Simulation summary

Formula, Symmetry, Functional, Lattice constant a [angstrom], Length of lattice vector b [angstrom], Lattice parameter c [angstrom], Theoretical density [g/cm³], Average nearest-neighbor distance [angstrom]
WPt2, Immm, PBEsol, 2.763, 3.934, 8.263, 21.22, 2.718